Simulation summary

Compound	Symmetry	System	Method	Result
MnPd4Al5	P4/mmm	(110) surface, 8.5 Å film	DFT-LDA	work function 4.79 eV
NbAuSe2	P63/mmc	(11-20) surface, 8.5 Å film	HSE06 hybrid DFT	calculated band gap 0.00 eV
Ca3Ni7B2	#12	Co substitutional on Ni (12-fold site), 1/21 substitution	HSE06 hybrid DFT	substitution energy 1.06 eV
LaAuN	#129	(100) slab, d_slab = 7.3 Å	TM	work function 3.02 eV